Computed values

The etch reaction ZnF2(s) + 2 H2(g) → ZnH2(g) + 2 HF(g) of bulk ZnF2 (space group P42/mnm) was studied in RPBE//r2SCAN+rVV10 (remark: only r2SCAN+rVV10 has a lab check's verdict), where its total reaction energy per atom removed equals 2.15 eV.
the gas-phase dissociative electron attachment e⁻ + SiH(NMe2)2 → Si(NMe2)2 + H⁻ was studied in PBE0-D3(BJ)//ωB97X-D3(BJ) (remark: not checked against measurements), where its 0 K thermochemical threshold energy equals 1.34 eV.
An In atom (neighbours O at 2.05, 2.15, 2.17 and 2.21 Å; H at 1.81 Å; nearest metal Zn at 3.20 Å; 1.81 Å from the defect) at an O vacancy holding one H (charge +1; as H on metal; the missing O was bonded to 2 In and 1 Zn; nearest metals In at 1.9 Å, In at 2.0 Å, In at 3.2 Å, Zn at 3.4 Å and In at 3.4 Å) in low-density amorphous structure of InGaZnO$_4$ at 5.53 grams per cubic centimetre was studied in r2SCAN meta-GGA (remark: such values missed their lab check, which had only other elements; a learned potential made the glass; includes a lasting rearrangement of the glass), where its quadrupole coupling constant C_Q of ¹¹⁵In equals -181 MHz and its asymmetry η$_Q$ of the quadrupole coupling tensor equals 0.36.
Within rev-vdW-DF2, Ni(EtCp)2 adsorbed on bare Cu(111) (coverage 0.67 per nm², intact) (remark: the same calculation in r2SCAN+rVV10 missed its lab check; at best metastable, as a reacted form is lower in r2SCAN+rVV10) is found to have an adsorption energy (negative if bound) of -1.16 eV.
Within r2SCAN with HSE06 band edges, a C substitutional on Hf in ordered Hf$_{0.5}$Zr$_{0.5}$O$_2$ (space group Cmmm) (remark: the carriers may be the host's own; a charge may not be stable) is found to have a zero-phonon transition energy for electron capture by the q = +4 defect of 4.31 eV, a Franck-Condon shift d$_{FC}$ for capture of an electron by a center of charge +4 of 2.80 eV, an avg. phonon energy (e⁻ capture at q = +4) of 71 meV, a lower limit on the Huang–Rhys factor for electron capture by a center of charge +4 of 39.5, a classical nonradiative multiphonon (NMP) barrier for electron capture in charge state +4 of 0.20 eV and a PL band width W(300 K) for electron capture by the +4 state of 1.12 eV.
one Co atom on a suspended graphene membrane with two adjacent carbon atoms missing was studied in RPBE on r2SCAN+rVV10 geometries (remark: not checked against measurements; leaving the opening costs more; this method shows no barrier at that structure), where its ΔE‡ for passage through the sheet from the most stable site equals -0.39 eV.
Rh(CH$_2$CHCH$_2$)$_2$* + O* → Rh(CH$_2$CHCH$_2$)(CH$_2$CHCH)* + OH* on Rh(111) was studied in harmonic transition-state theory on RPBE//rev-vdW-DF2, where its log10 of the forward rate constant in s⁻¹ at 200 °C, per site at unit coverages equals -1.7, its log10 of the forward rate constant in s⁻¹ at 300 °C, per site at unit coverages equals 0.9, its log10 of the forward rate constant in s⁻¹ at 400 °C, per site at unit coverages equals 2.7 and its log10 of the reverse rate constant in s⁻¹ at 300 °C, per site at unit coverages equals 0.5.
the reaction BN* → B* + N* on Ni/Si-terminated NiSi(111) was studied in harmonic transition-state theory on optB88-vdW//rev-vdW-DF2 (remark: the same calculation in rev-vdW-DF2 missed its lab check on barriers; a lower minimum than the products' lies just after the saddle; the barrier may be far too high, as the path may not begin at the reactant's lowest pose), where its log10 of the reverse rate constant in s⁻¹ at 300 °C, per site at unit coverages equals 2.8.
The reaction Mo(PhEt)2 → C16H19Mo* + H* (by C-H scission; Mo(PhEt)2 = bis(ethylbenzene)molybdenum) at a full inhibitor layer of bis(dimethylamino)dimethylsilane (bound by SiMe2(NMe2)2 → SiC6H17N2* + ½ H2; 2.0 per nm²) on clean (110) facet of Mo (1.54 nm² cell, gas at 10 Pa) was studied in transition-state theory on rev-vdW-DF2//r2SCAN+rVV10 (remark: not checked against measurements; a structure isn't fully relaxed; the inhibitors move aside, over an unknown barrier; with estimated vibrations), where its log10 γ (γ = reaction probability per collision) at 250 °C equals -11.2.
Within rev-vdW-DF2, Ru in place of one Co atom 3.8 Å below the Co/Si-terminated CoSi2(110) surface (remark: this method missed its lab check on pure metals) is found to have an E$_f$(Ru_Co) vs. solid Ru and FM bulk Co of 0.86 eV.
Within LAK on r2SCAN geometries, an In atom (neighbours O at 2.08, 2.09, 2.18, 2.21 and 2.46 Å; nearest metal Zn at 2.99 Å; 2.4 Å from the defect) at an O vacancy (charge +1; the missing O was bonded to 4 In; nearest metals In at 1.7 Å, In at 2.2 Å, In at 2.3 Å, In at 2.4 Å and Zn at 3.7 Å) in amorphous InGaZnO_x (In/Ga/Zn molar ratio 5/1/6) (remark: not checked against measurements; a learned potential made the glass; it may ionize in a larger cell; the isotropic part lacks core polarization; this form is never the stable one in HSE06) is found to have an isotropic hyperfine parameter a for In-115 of 401 MHz, a ¹¹⁵In hyperfine coupling tensor principal component (smallest in magnitude) of 393 MHz, a principal hyperfine parameter A$_{ii}$ of ¹¹⁵In (second largest in magnitude) of 396 MHz and a principal ¹¹⁵In hyperfine coupling constant of greatest magnitude of 416 MHz.
Within scalar-relativistic r2SCAN, a free pair of neutral helium and neon atoms (lowest electronic state found, head-on collision, by centre-of-mass energy) (remark: this method missed its lab check on noble gases' repulsion below 80 eV) is found to have a distance of closest approach r$_0$ at E = 1000 eV of 0.139 Å and a distance of closest approach r$_0$ at E = 3000 eV of 0.0653 Å.